| compound | symmetry | case | theory | remark | result |
|---|---|---|---|---|---|
| PbGaO(BO₃) | Pnma, #62 | (0 0 1) face, outermost layer O, subsurface Pb, B, 2 O, O and 2 Ga, from the bulk band edges | HSE06 hybrid DFT | - | electron affinity (EA) 3.69 eV |
| CsNiI₃ (cesium nickel iodide) | P6₃/mmc, #194 | (112̄0) face, outermost layer a half layer of CsNiI, subsurface I, from the bulk band edges | r2SCAN+U+rVV10 | - | E_vac − E_VBM 5.29 eV |
| Li₂TaNbO₆ (lithium tantalum niobium oxide) | P4mm, #99 | V_O, Wyckoff site 1a, x = 0, y = 0, z = 0.71 | HSE06 hybrid DFT | further charges may be stable; The perfect crystal gains by a distortion that a defect or a carrier set off in another calculation, so it is probably unstable at 0 K, and these numbers are for the undistorted form | transition level ε(+2/+1) measured from the VBM 3.50 eV; transition level ε(+2/+1) measured down from the CBM 0.04 eV; transition level ε(+1/0) measured from the VBM 3.54 eV; transition level ε(+1/0) measured down from the CBM 0.00 eV |
| zincblende ZnS | - | (1 1 0) face, outermost layer ZnS, subsurface ZnS | r2SCAN meta-GGA | - | E_surf 0.55 J m-2 |
| Ga4AsP3 | P-43m | (100) surface, ending in half a plane of Ga over 2 P, from the bulk band edges | HSE06 hybrid DFT | - | E_vac − E_VBM 5.21 eV |
| Sc₇V₉O₂₄ (scandium vanadium oxide) | P1, #1 | (1 0 1̄) face, outermost layer O, subsurface VO, from the bulk band edges | HSE06 hybrid DFT | - | E_vac − E_VBM 4.90 eV |
| NaLaNiWO₆ | P2₁/m, #11 | (0 1 0) face, outermost layer a half layer of O, subsurface NaLaNiWO₂ | r2SCAN+U | - | E − E_VBM of occupied surface states 0.17 eV; depth of empty surface states below the conduction band minimum 0.71 eV; azimuthally averaged tensile surface stress 0.1 N/m |
| monoclinic HfO₂ | P2₁/c, #14 | Au_Hf | HSE06 hybrid DFT | - | ZPL position for hole capture by a center of charge -2 3.25 eV; Franck–Condon shift for hole capture at charge -2 1.27 eV; average phonon energy for hole capture in charge state -2 64 meV; lower bound on the electron–phonon coupling strength (Huang–Rhys S) for hole capture at defect charge -2 20.0; crossing-point barrier for nonradiative multiphonon hole capture by the center in charge state -2 0.77 eV; PL peak position for radiative hole capture by the -2 charge state 1.97 eV |